Within r2SCAN+rVV10, Co2FeRuS5 (space group I-4) (remark: the magnetic order is undecided) is found to have a site magnetic moment (max.) of 2.92 μ_B and a saturation magnetisation μ_0M_s of 0.05 T.
Within r2SCAN+rVV10, Zn₂Nb₂Te₅ (space group P6₃/mmc) is found to have a site magnetic moment (max.) of 1.05 μ_B, a saturation magnetisation μ_0M_s of 0.00 T, a Fermi-level spin polarization magnitude of 0.00 % and an energy advantage of parallel spin alignment over the best alternative arrangement of -67 meV per magnetic atom.
Cr₂WSe₅ (space group P3m1) was studied in r2SCAN+rVV10 (remark: the magnetic order is undecided), where its site magnetic moment (max.) equals 2.87 μ_B, its saturation magnetisation μ_0M_s equals 0.43 T and its energy advantage of parallel spin alignment over the best alternative arrangement equals 0.0 meV per magnetic atom.
LiNbFe₂P₂ (space group Pmma) was studied in DFT-PBEsol (remark: the magnetic order is undecided), where its site magnetic moment (max.) equals 0.28 μ_B, its saturation magnetisation μ_0M_s equals 0.00 T, its Fermi-level spin polarization magnitude equals 0.00 % and its energy advantage of parallel spin alignment over the best alternative arrangement equals -1 meV per magnetic atom.
Cs₂Na₂Tc₂O₃(PO₄)₂ (space group R32) was studied in hybrid DFT (HSE06), where its site magnetic moment (max.) equals 1.41 μ_B, its saturation magnetisation μ_0M_s equals 0.00 T and its energy advantage of parallel spin alignment over the best alternative arrangement equals -322 meV per magnetic atom.
Within DFT (r2SCAN), Ca2RuO5 (space group P21/c) is found to have a site magnetic moment (max.) of 0.94 μ_B, a saturation magnetisation μ_0M_s of 0.00 T and an energy advantage of parallel spin alignment over the best alternative arrangement of -7 meV per magnetic atom.
Within r2SCAN+U+rVV10, CoWO₃(CO₃) (space group R3) (remark: the magnetic order is undecided) is found to have a site magnetic moment (max.) of 2.60 μ_B, a saturation magnetisation μ_0M_s of 0.00 T and an energy advantage of parallel spin alignment over the best alternative arrangement of 0.0 meV per magnetic atom.
YWO₄ (space group P2/c) was studied in r2SCAN+U, where its site magnetic moment (max.) equals 0.39 μ_B, its saturation magnetisation μ_0M_s equals 0.00 T and its energy advantage of parallel spin alignment over the best alternative arrangement equals -4.7 meV per magnetic atom.